First-principles data

GaAl3O6 (R3)
functional: r²SCAN
D<sub>calc</sub>: 4.67 g cm⁻³
energy above the lowest-energy combination of other phases: 10 meV/atom
cohesive energy (E<sub>coh</sub>): 6.05 eV per atom

chernovite (yttrium orthoarsenate), temperature: 300
functional: Boltzmann equation in PET-MAD, on a structure that the potential relaxed and DFT didn't
direction-averaged lattice thermal conductivity at 300 K from the phonon BTE with a machine-learning interatomic potential: 13.82 W m⁻¹ K⁻¹
lattice thermal conductivity along the most conductive direction at 300 K from the Boltzmann transport equation with a machine-learned potential: 20.03 W m⁻¹ K⁻¹
smallest eigenvalue of κ<sub>lat</sub> (ML potential, phonon BTE, T = 300 K): 10.71 W m⁻¹ K⁻¹
ratio of maximum to minimum directional lattice thermal conductivity at 300 K from the Boltzmann transport equation with a machine learning interatomic potential: 1.87
average isotopically pure lattice thermal conductivity at 300 K (BTE, machine-learning potential): 13.84 W m⁻¹ K⁻¹
phonon ⟨Γ/ω⟩ at 300 K (MLIP, BTE): 1.16 %

AlS (Pnnm)
functional: r²SCAN
modulus of rigidity: 11 GPa
Young's modulus of elasticity: 28 GPa

Te8S (C2), temperature: 300
functional: r2SCAN+rVV10
κ<sub>L</sub> along c at 300 K (r2SCAN-BTE): 1.20 W m⁻¹ K⁻¹

BaZrSb2O6 (P-3m1)
functional: r2SCANh
computed smallest direct gap: 3.55 eV
computed E<sub>g</sub>^SOC: 3.50 eV
D<sub>calc</sub>: 4.52 g cm⁻³
energy above the lowest-energy combination of other phases: 191 meV/atom

pyrochlore lutetium stannate
functional: HSE
computed band-gap energy: 4.5 eV

2H-molybdenum(IV) selenide (0001) surface
functional: r2SCAN+rVV10
ionization potential: 5.4 eV

Bi<sub>2</sub>MgCa<sub>2</sub> (#6), temperature: 300
functional: Boltzmann equation in r2SCAN+rVV10
mean fractional phonon linewidth ⟨Γ/ω⟩ at T = 300 K from vdW-corrected r²SCAN: 2.8 %
off-diagonal share of the phonon thermal conductivity at 300 K (r2SCAN including dispersion interactions): 24 %

Fe<sub>3</sub>Te (#129), double counting: fixed, bands: r2scan, kelvin: 600, wavelength: 5000
functional: r2SCAN+DMFT at 600 K with no U on the anions and a fixed double counting
paramagnetic gap from the DMFT optics calculation: 0.0 eV
reflectivity at 5000 nm (DMFT): 77 %
optical absorption coefficient α at λ = 5000 nm (DMFT): 20.3 per μm
optical spectral weight ratio SW_DMFT/SW_band (0.5 eV cutoff): 105 %
solar absorptance α<sub>s</sub> of a planar surface (DMFT): 41 %
daylight transmittance of a 10 nm film of the metal from dynamical mean-field theory: 29 %

Mo<sub>4</sub>Nb<sub>2</sub>O<sub>17</sub> (#2)
functional: r²SCAN
remark: without LO-TO splitting
ω<sub>max</sub>(Γ): 1037 1/cm

BeGeN<sub>2</sub> (#26)
functional: HSE
computed smallest direct gap: 4.83 eV
computed E<sub>g</sub>^SOC: 4.83 eV
D<sub>calc</sub>: 4.99 g cm⁻³
energy above the lowest-energy combination of other phases: -149 meV/atom

Au<sub>2</sub>K<sub>3</sub> (#136)
functional: r²SCAN
net magnetization: 0.0 μB per atom

Cs2MnFe3As4 (C222)
functional: r²SCAN
remark: the magnetic order is undecided
highest magnetic moment on any atom: 3.82 μB
magnetisation μ<sub>0M</sub>: 0.05 T
absolute DOS spin polarization at E<sub>F</sub>: 97 %
energetic preference for ferromagnetism over the lowest-lying alternative ordering: -370.3 meV per magnetic atom

orthorhombic VCaO<sub>3</sub>, double counting: following, bands: r2scan, kelvin: 600
functional: r2SCAN+DMFT at 600 K
change in resistivity ρ on lowering the assumed scattering rate from Γ to Γ/10: 69 %

Y<sub>5</sub>LaCa<sub>2</sub>Te<sub>8</sub> (#123)
functional: r2SCAN+rVV10, for the best-conducting or the mean polarisation
remark: above a zero of ε1 at 1.97 eV that is too damped to count
lowest plasmon energy (best-conducting or mean polarization): 15.44 eV

CaGeN<sub>2</sub> (#166)
functional: r2SCAN+rVV10
cell volume per atom: 11 Å³/atom